First-principles data

monoclinic HfO2 (P21/c), Ca on Hf's site next to interstitial H, charge 0, spin 1/2, about C1 symmetry, nucleus: O with 1 H at 1.78 Å, 2 Hf at 2.02 to 2.07 Å and 1 Ca at 2.24 Å, 2.76 Å from the atom with the most spin by r2SCAN on HSE06 geometries (remark: this charge is never the stable one) → ¹⁷O nuclear quadrupole coupling e²Qq/h 1.76 MHz, atomic spin population (Voronoi partitioning) 0.022 electrons
monoclinic ZrO2, Ni incorporated on the Zr sublattice (Ni_Zr), charge 0, spin 1, about C1 symmetry, nucleus: O with 3 Zr at 2.05 to 2.20 Å, 4.08 Å from the atom with the most spin by r2SCAN on HSE06 geometries (remark: a lower, rearranged state exists; the sign means little, as η is near 1) → ¹⁷O nuclear quadrupole coupling e²Qq/h 1.04 MHz
corundum (Al2O3), Zn–Si defect pair (Zn_Al–Si_Al), charge -1, spin 1/2, about C1 symmetry, nucleus: O with 3 Al at 1.80 to 1.91 Å, 2.3 Å from the atom with the most spin by r2SCAN on HSE06 geometries (remark: this charge is never the stable one) → ¹⁷O nuclear quadrupole coupling e²Qq/h 2.27 MHz, atomic spin population (Voronoi partitioning) 0.084 electrons
ordered Hf0.5Zr0.5O2 (Pc, No. 7), Cr incorporated on the Hf sublattice (Cr_Hf), polar orthorhombic phase, Hf and Zr in alternate (001) planes, charge +1, spin 1/2, about C1 symmetry, nucleus: O with 1 Cr at 1.61 Å, 1 Hf at 2.61 Å and 1 Zr at 2.70 Å, 1.61 Å from the atom with the most spin by r2SCAN on HSE06 geometries (remark: may be spin-contaminated) → ¹⁷O nuclear quadrupole coupling e²Qq/h 1.07 MHz, atomic spin population (Voronoi partitioning) -0.163 electrons